Br3 F2 Tl4 (space group C2/m, no. 12) / r²SCAN+rVV10 / calculated band gap: 0.0 eV
In1 P2 Sc6 Se3 (space group C2/m, no. 12) / r2SCAN / calculated band gap: 0.0 eV